Calculated properties

Cr3B7O13F (No. 219) | r2SCAN+U | mean electron mass: 35.00 electron masses
MnTi2S6 (No. 12) | r2SCAN+rVV10 | volume: 19 Å³ per atom